According to r²SCAN ΔSCF, Al incorporated on the Si sublattice in HfSiO4 (hafnium orthosilicate) (I41/amd) (charge -1, atom: Hf with 8 O at 2.13 to 2.29 Å, 3.0 Å from the defect) (remark: such values missed their lab check, which had only other elements; the frozen core may make Hf's shifts 10 to 20% too large) has a Hf 4f binding energy shift with respect to the pristine bulk of -0.52 eV, an initial-state component of the hafnium 4f XPS chemical shift, referenced to the defect-free host of -0.52 eV and a core-hole screening component of the hafnium 4f XPS chemical shift vs. the defect-free crystal of 0.00 eV.
According to PBE0-D3(BJ) on r²SCAN+rVV10 geometries, the reaction Si-CH3 + HCl → Si-Cl + CH4 of one molecule with one Si-CH3 bond in Si27C18O45H54 model of organosilicate glass (SiCOH) with a methyl-to-silicon ratio of 2:3 (single site chosen for a low-energy product: bond length 1.85 Å, Si under attack with 3 O and 1 C neighbors, departing C with 3 H and 1 Si neighbors and angles to the bond of 111°, 111° and 111°) (remark: the same calculation in r2SCAN+rVV10 missed its lab check on reaction energies; the glass is a bond-switching model) has an overall reaction energy from the separated molecule and glass to the reacted glass and gaseous by-product (negative if exothermic) of -1.09 eV.
According to r²SCAN+rVV10, GaN (wurtzite), Zn content 16.7% and Ti content 16.7% of cation sites ((0001) film, 0% biaxial strain, one Ga32Zn8Ti8N48 SQS) (remark: this method missed its lab check) has an ε∞,⊥ of 6.17 and an extraordinary component of the high-frequency dielectric tensor, E ∥ c of 6.41.
According to r²SCAN+rVV10 on rescaled r²SCAN geometries, a F interstitial defect in TaN (tantalum mononitride) (P-62m) (HF/H2 atmosphere at 1 bar per gas, in the absence of compound formation) (remark: not checked against measurements) has a common logarithm of the equilibrium F-to-host atom ratio in solid solution at 100 °C of -25.9, a common logarithm of the equilibrium F-to-host atom ratio in solid solution at 400 °C of -16.8 and a common logarithm of the equilibrium F-to-host atom ratio in solid solution at 800 °C of -12.5.
At the LAK on r²SCAN geometries level, an O atom (bonded to 1 In, 1 Ga and 2 Zn; 3.52 Å from the defect) at interstitial H (charge -1; as a hydroxyl; nearest metals Ga at 2.4 Å, In at 2.6 Å, Ga at 2.7 Å, Zn at 2.8 Å and In at 3.3 Å) in amorphous InGaZnO4 (remark: such values missed their lab check; a learned potential made the glass; it may ionize in a larger cell; metals trap two of the electrons, and in HSE06 such forms are almost never as stable as charge +1) shows a ¹⁷O quadrupole coupling constant (C_Q) of -1.97 MHz.
According to DFT (r2SCAN), the (01-12) surface of LiNbO3 (R3c) (LiNbO3-type structure, 18.7 Å slab, relaxed in the 1×1 cell, cut between atomic planes 0.98 Å apart, with Li outermost on one side and O on the other, on the side cut with O outermost, for the outermost O atom) (remark: may depend on the slab's thickness) has an out-of-plane displacement Δz from the bulk site (positive outward) of 0.15 Å, a lateral atomic relaxation from the bulk-truncated position of 0.23 Å, a partial charge from Bader analysis of -1.15 e and a shortest oxygen-niobium distance of 1.874 Å.
At the harmonic transition-state theory on rev-vdW-DF2 level, the bond-breaking step HCOOH* → HCOO* + H* on carbon-precovered rhodium (111), 4.0 C nm⁻² (1.01 nm² of surface per periodic cell) (remark: this method missed its lab check on clean surfaces' barriers; any barrier to entering the layer is left out) shows a decadic logarithm of the reactive sticking coefficient at 300 °C in the absence of blocking by the layer of -1.6.
At the hybrid DFT (HSE06) level, vacant N site near the boundary between Al2O3 and GaN(0001) (0.9 Å into GaN from interface 2, N-face GaN (000-1) / Al2O3, mixed 1 Al, 3 Ga coordination) (remark: one site in one model; not converged with the cell's size; this method missed its lab check; includes rebonding) shows a ΔQ (+3/+1) of 8.0 amu^½ Å.
At the RPBE level, a single Mn adatom on Cu(111) (remark: the same calculation in r2SCAN+rVV10 missed its lab check on metal adatoms) shows an Eb of the adatom relative to the free atom (negative = bound) of -2.042 eV.
At the harmonic transition-state theory on optB88-vdW//rev-vdW-DF2 level, CHCHCCHCHC(ads) → CCHCHCCHC(ads) + H(ads) on the Co(0001) surface (remark: the same calculation in rev-vdW-DF2 missed its lab check on barriers) shows a log₁₀ of the forward rate constant kf (s⁻¹) at 200 °C of 8.5, a log₁₀ of the forward rate constant kf (s⁻¹) at 300 °C of 9.4, a log₁₀ of the forward rate constant kf (s⁻¹) at 400 °C of 9.9 and a log10 of the reverse rate coefficient in s⁻¹ per surface site at 300 °C, for unit coverages of the reacting species of 8.9.
At the r²SCAN+rVV10 level, As_Te in free-standing monolayer 2H-MoTe2 (remark: not checked against measurements) shows a neutral formation energy referenced to solid As and solid Te of 0.92 eV.
According to r²SCAN+rVV10//rev-vdW-DF2, splitting of chemisorbed AlCl3F into adsorbed AlCl2F and a chlorine adatom on Al-terminated Al3Ta(110) (remark: this method puts whole depositions too far uphill) has a ΔE_rxn (species adsorbed separately) of -0.09 eV.